DFT results

Task: estimate the PBEsol+D3(BJ) result for a two-dimensional crystal of Al2TeSe.
Answer: mean in-plane Young's modulus of the sheet 64.65 N/m

Q: What does r2SCAN give for a sheet of Ga2SeS?
A: The mean in-plane Young's modulus of the sheet is 82.79 N/m.

Q: What does MACE-MPA-0 (machine-learned potential) give for a two-dimensional crystal of WO2 (tungsten dioxide)?
A: The mean in-plane Young's modulus of the sheet is 69.98 N/m.

Task: estimate the PBEsol result for a two-dimensional crystal of TiSSe (remark: doubtful: the k-mesh, or the interpolation on it, may be too coarse).
Answer: mean in-plane Young's modulus of the sheet 60.47 N/m

Q: What does PBE give for a two-dimensional crystal of GaS (gallium(II) sulfide)?
A: The mean in-plane Young's modulus of the sheet is 76.52 N/m.

Q: What does PET-MAD-S 1.6 (machine-learned potential) give for a two-dimensional crystal of C (carbon)?
A: The mean in-plane Young's modulus of the sheet is 295.2 N/m.

Task: estimate the PBE result for a two-dimensional crystal of zinc tin sulfide ZnSnS2.
Answer: mean in-plane Young's modulus of the sheet 56.43 N/m

Task: estimate the SevenNet-l3i5 (machine-learned potential) result for a two-dimensional crystal of SnO2 (stannic oxide).
Answer: mean in-plane Young's modulus of the sheet 103.7 N/m

Task: estimate the revPBE+D3(BJ) result for a two-dimensional crystal of BN (boron nitride).
Answer: mean in-plane Young's modulus of the sheet 278.0 N/m

Q: What does PBE give for a two-dimensional crystal of SnSe (tin monoselenide)?
A: The mean in-plane Young's modulus of the sheet is 28.03 N/m.

Task: estimate the PBE result for a two-dimensional crystal of CdSe (cadmium selenide).
Answer: mean in-plane Young's modulus of the sheet 23.39 N/m

Q: What does PBE give for a two-dimensional crystal of GeTe (germanium monotelluride)?
A: The mean in-plane Young's modulus of the sheet is 33.21 N/m.

Q: What does PBEsol give for a two-dimensional crystal of lithium aluminum gallium sulfide Li3AlGa2S6?
A: The mean in-plane Young's modulus of the sheet is 40.90 N/m.

Q: What does PET-MAD-S 1.6+D3(BJ) (machine-learned potential) give for a two-dimensional crystal of AsI3 (arsenic(III) iodide)?
A: The mean in-plane Young's modulus of the sheet is 20.48 N/m.

Task: estimate the PET-MAD-S 1.6+D3(BJ) (machine-learned potential) result for a two-dimensional crystal of tungsten molybdenum telluride WMoTe4.
Answer: mean in-plane Young's modulus of the sheet 72.53 N/m

Q: What does PBE give for a two-dimensional crystal of SnGeSeTe?
A: The mean in-plane Young's modulus of the sheet is 26.66 N/m.

Q: What does GFN1-xTB (tight binding) give for a sheet of PtS2?
A: The mean in-plane Young's modulus of the sheet is 50.73 N/m.

Q: What does PBEsol+D3(BJ) give for a two-dimensional crystal of Sb (antimony)?
A: The mean in-plane Young's modulus of the sheet is 40.26 N/m.

Task: estimate the PBE result for a sheet of GeSe.
Answer: mean in-plane Young's modulus of the sheet 59.49 N/m

Task: estimate the PBE result for a two-dimensional crystal of SnSb2Se2Te2.
Answer: mean in-plane Young's modulus of the sheet 79.45 N/m

Q: What does PBEsol give for a two-dimensional crystal of P (phosphorus)?
A: The mean in-plane Young's modulus of the sheet is 54.89 N/m and the highest zone-centre vibration of the computed cell is 465.1 cm⁻¹.

Task: estimate the MACE-MPA-0 (machine-learned potential) result for a two-dimensional crystal of MoO2 (molybdenum dioxide).
Answer: mean in-plane Young's modulus of the sheet 81.02 N/m

Q: What does r2SCAN give for a sheet of PbS?
A: The mean in-plane Young's modulus of the sheet is 52.59 N/m.

Task: estimate the PBE result for a two-dimensional crystal of WTe2 (tungsten telluride).
Answer: mean in-plane Young's modulus of the sheet 85.73 N/m

Q: What does PBE give for a two-dimensional crystal of tin magnesium oxide SnMgO2?
A: The mean in-plane Young's modulus of the sheet is 52.35 N/m.

Q: What does PBE give for a two-dimensional crystal of indium gallium telluride InGaTe2?
A: The mean in-plane Young's modulus of the sheet is 44.54 N/m.

Q: What does PBEsol give for a two-dimensional crystal of BSb (boron antimonide)?
A: The mean in-plane Young's modulus of the sheet is 90.26 N/m.

Task: estimate the r2SCAN result for a two-dimensional crystal of GeSb2Se2Te2.
Answer: mean in-plane Young's modulus of the sheet 84.39 N/m

Q: What does MACE-MPA-0 (machine-learned potential) give for a two-dimensional crystal of SnSe2 (tin(IV) selenide)?
A: The mean in-plane Young's modulus of the sheet is 49.51 N/m.

Task: estimate the PBE result for a two-dimensional crystal of MoSe2 (molybdenum diselenide).
Answer: mean in-plane Young's modulus of the sheet 103.6 N/m

Task: estimate the PET-OMAD-S (machine-learned potential) result for a sheet of Sn2SSe.
Answer: mean in-plane Young's modulus of the sheet 30.59 N/m

Q: What does PET-OMat-S (machine-learned potential) give for a sheet of MoTe2?
A: The mean in-plane Young's modulus of the sheet is 73.64 N/m.